With PET-MAD-S 1.6 (machine-learned potential), we obtain for BaZn2Ga5 (Immm, no. 71) an energy of formation of -0.26 eV/atom.
With DFT-LDA, we obtain for ScIrGa (Pnma, no. 62) (remark: doubtful: it includes the strain energy of another functional's geometry) an energy of formation of -0.86 eV/atom.
With r2SCAN meta-GGA, we obtain for Cd3HgSe4 (Pmn21) an energy of formation of -0.63 eV/atom.
Calculations on Zr3NbN4 (R-3m, no. 166) with r2SCAN meta-GGA yield an energy of formation of -1.74 eV/atom.
Calculations on Hf2Zr2S5Te3 (Pm, no. 6) with r2SCAN+D3(BJ) yield an energy of formation of -1.55 eV/atom.
Calculations on Rh3PtAl4 (P4/mmm, no. 123) with PET-MAD-S 1.6 (machine-learned potential) (remark: doubtful: it relaxed to a cell whose proportions differ from the given one's by over 8%) yield an energy of formation of -1.12 eV/atom.
Calculations on Y3Si2 (P4/mbm, no. 127) with PET-OMat-S (machine-learned potential) yield an energy of formation of -0.73 eV/atom.
With PET-MAD-S 1.6 (machine-learned potential), we obtain for Mo2WPt12 (I4/m, no. 87) an energy of formation of -0.28 eV/atom.
Calculations on Zr2TiPdTe8 (Pm, no. 6) with optB88-vdW (remark: doubtful: it includes the strain energy of another functional's geometry) yield an energy of formation of -0.67 eV/atom.
Calculations on La3Rh2In2Ga (Amm2, no. 38) with DFT (PBEsol) yield an energy of formation of -0.63 eV/atom.
With PET-MAD-S 1.6 (machine-learned potential), we obtain for CdBe3Te4 (I-42m, no. 121) an energy of formation of -0.47 eV/atom.
Calculations on Sr3Ga2P4 (C2/c, no. 15) with DFT-LDA (remark: doubtful: it includes the strain energy of another functional's geometry) yield an energy of formation of -0.91 eV/atom.